PBE, for the best-conducting or the mean polarisation gives hexagonal CdPdLu (P-62m) (wavelength: 633, thickness: 10) an energy of the lowest plasmon for the best-conducting or the mean polarisation of 11.19 eV.
r²SCAN gives tetragonal AuTh2Sb3 (P-4m2) a density of 9.96 g/cm³, an energy above competing phases of 84 meV/atom, a cohesive energy of 4.67 eV/atom and a states at Fermi level of 0.45 per eV per atom.